tantalum digermanide (TaGe2), film with its surfaces parallel to the (0001) planes, about 9 Å thick, with Si for the outermost Ge by DFT-PBE => WF 4.34 eV
thallium iodide (TlI), film with its surfaces parallel to the (110) planes, about 15 Å thick, with Rb for the outermost Tl by HSE06@PBE => VBM depth below vacuum 5.14 eV
trigonal K2As2SnS6 (space group #147), neutral vacancy on the potassium sublattice (VK), 33-atom cell by DFT-PBE => average outward displacement of the defect's nearest neighbors -0.071 angstrom, maximum change in position of a host atom 0.388 angstrom
rhombohedral Pb3CdSe2Te2 (space group #166), neutral tellurium-on-selenium antisite (TeSe), 32-atom cell by DFT-PBEsol => average outward displacement of the defect's nearest neighbors 0.092 angstrom, maximum change in position of a host atom 0.113 angstrom
Pt4InSb (space group C2/m), (010) surface, 4.0 Å film by DFT-PBEsol (remark: doubtful) => distance between the top and bottom atomic planes of the slab 2.529 angstrom
monoclinic Mg2HfZrTi2O10 (space group #8) by DFT-r2SCAN (remark: doubtful) => electron effective mass m* 2.99 mₑ
CdAs2O6 (space group P-31m), neutral As interstitial, 27-atom cell, from the pure elements by PBEsol+D3(BJ) => ΔEf 5.20 eV
rhombohedral AgFeC2O6 (space group #148), neutral vacancy on the carbon sublattice (VC), 30-atom cell, from the pure elements by DFT-PBE (remark: not the ground state) => ΔEf 4.81 eV
Al3NP2 (space group Pm) by MACE-MPA-0 (machine-learned potential) => transverse wave speed cT in a polycrystalline solid 4.251 km s⁻¹, Debye temperature ΘD from the average sound velocity 554.0 K
cubic TiNbRu2 (space group #225), (110) slab, 8.7 Å film by DFT (LDA) => WF 4.36 eV
orthorhombic NbTi3O8 (space group #25), neutral vacancy on the oxygen sublattice (VO) (site 2 of 6), 24-atom cell by LAK => electronic DOS in a window of about ±0.4 eV centered on the Fermi energy 0.383 states/eV per atom
trigonal Cu3Sn2Bi (space group #164), arsenic replacing tin (AsSn) (site 1 of 2), 25% As by DFT-PBE => unit-cell edge length a 4.219 angstrom, c-axis length 15.42 angstrom, average distance from the dopant site to its 6 nearest neighbors 2.716 angstrom, ΔV_atom/V_atom -2.427 %
tetragonal TiTaRu2 (space group #123), (110) slab, 6.5 Å film by DFT-r2SCAN => WF 4.65 eV
tetragonal TiNbO4 (space group #113), (100) slab, 4.8 Å film by DFT-PBE => mean nearest-neighbour distance 1.882 angstrom, distance between the top and bottom atomic planes of the slab 4.577 angstrom, minimum nearest-neighbour distance 1.871 angstrom
hexagonal MgBi (space group #187), (11-20) slab, 9.1 Å film by DFT-PBEsol => surface energy σ 0.31 J/m²
rhombohedral MgCdSSe (space group #160) by WC => theoretical Eg^dir 1.739 eV
Ag3Al (space group I4/mmm), (100) surface, 4.0 Å film by DFT-PBEsol => surface energy σ 1.15 J/m²
MnSe2 (space group Pa-3), (001) surface, 11.6 Å film by DFT-r2SCAN (remark: not the ground state) => electronic DOS in a window of about ±0.2 eV centered on the Fermi energy 0.373 states/eV per atom, spin polarization P close to the Fermi level 28.09 %, maximum atom-resolved spin moment 3.566 μB
orthorhombic Ag2Cd (space group #71), (001) slab, 4.5 Å film by DFT-PBE => theoretical Eg 0.00 eV
Zr2CSe (space group R-3m), neutral N interstitial, 28-atom cell, from the pure elements by DFT-PBEsol => ΔEf 0.54 eV
hexagonal indium monotelluride (InTe) (space group #194), 2D sheet, 2 layers by DFT-r2SCAN => VBM depth below vacuum 5.28 eV
GaAlO3 (space group R-3), (10-11) surface, 16.3 Å film by DFT-PBE => surface energy σ 1.65 J/m²
tetragonal Ga3AsP2 (space group #99) by DFT-r2SCAN => electronic DOS in a window of about ±0.4 eV centered on the Fermi energy 0.330 states/eV per atom
TiNb2N3 (space group Cmcm) by r2SCAN+SOC => electronic DOS in a window of about ±0.4 eV centered on the Fermi energy 0.369 states/eV per atom
wurtzite CdO (space group P63mc), (10-10) surface, 15.5 Å film by DFT-PBE => VBM depth below vacuum 5.44 eV
MnNiAlSi (space group F-43m) by PET-OMat-S (machine-learned potential) => cell volume per atom 11.3 Å3/atom
trigonal InBP2 (space group #156), (11-20) slab, 7.3 Å film by DFT-PBE => VBM depth below vacuum 4.85 eV
cubic LaCe7 (space group #225) by PW91 (remark: doubtful: it includes the strain energy of another functional's geometry) => alloy formation energy referenced to the Fm-3m phases of cerium and lanthanum 39.46 meV per atom
trigonal CrFeTe2 (space group #164), (11-20) slab, 6.0 Å film by SevenNet-0 (machine-learned potential) => surface energy σ 0.51 J/m²
L11 NiCu, (10-10) slab, 4.3 Å film by DFT-PBEsol => WF 4.94 eV
monoclinic Mo2Te3S (space group #8) by rev-vdW-DF2 => average layer-to-layer distance 6.947 angstrom
Ga4Al3Sb7 (space group Cm), Te substituting for Sb (site 1 of 7), 1 in 21 by DFT-r2SCAN => unit-cell edge length a 19.01 angstrom, unit-cell edge length b 4.381 angstrom, c-axis length 10.67 angstrom, average distance from the dopant site to its 4 nearest neighbors 2.770 angstrom, ΔV_atom/V_atom 1.138 %